Computed values

According to r2SCAN, the (11-20) C1 Hf2 Sb1 surface [R-3m, rhombohedral] (10.1 Å thick) has an electron work function of 4.13 eV.
According to LDA, a sheet of Hf2ZrTiSe8 [C2/m] (2 layers) has an IP of 5.60 eV.
At the r²SCAN+SOC level, the (11-20) Sc2 Se1 Te1 surface [P-6m2, hexagonal] (7.7 Å thick) shows an electron work function of 3.38 eV.
According to PBEsol, a Cd substitutional on Co (Cd_Co) in fluorite-type cobalt disilicide [Fm-3m, cubic] (1/16 substitution) has an electronic density of states near the Fermi level (within about 0.4 eV) of 0.329 states/eV per atom.
According to r²SCAN+rVV10, a Br substitutional on Se (Br_Se) (next to 3 As) in As2 Se5 Sn2 [P-3m1, trigonal] (1/20 substitution) has a unit cell dimension a of 3.974 angstrom and an average bond length at the dopant site (3 nearest neighbors) of 2.972 angstrom.
According to LDA, Sc2BiTe [R-3m] has a ΔEf of -1.00 eV/atom.
At the MACE-MPA-0 (machine-learned potential) level, a neutral Ni vacancy (V_Ni) (12-fold site) in In2 N1 Ni6 [P4/mmm, tetragonal] (vs. pure elements, 36 atoms/cell) shows an E_f of 0.67 eV.
At the PBEsol level, a Si substitutional on Al (Si_Al) in Al1 Cu2 Pt1 [I-4m2, tetragonal] (1/8 substitution) shows a substitution energy of 0.68 eV.
At the r2SCAN level, the (110) surface of MoRh2Zn [P4/mmm] (5.9 Å film) shows an electron work function of 4.68 eV.
According to r²SCAN+SOC, Bi1 Cu1 Zn1 [F-43m, cubic] has an electronic density of states near the Fermi level (within about 0.2 eV) of 0.273 states/eV per atom and a mean carrier speed at the Fermi energy of 9.827 10⁵ m/s.
According to r2SCAN, a neutral Ti antisite on the Rh site (Ti_Rh) in P1 Rh1 Ti1 [P31m, trigonal] (supercell of 27 atoms) has an average outward displacement of the defect's nearest neighbors of 0.042 angstrom and a largest atomic shift in the host crystal of 0.164 angstrom.
At the TM level, a Ga substitutional on B (Ga_B) in B1 Ba1 Ir2 P1 [I4mm, tetragonal] (1/5 substitution) shows an electronic density of states near the Fermi level (within about 0.4 eV) of 0.282 states/eV per atom.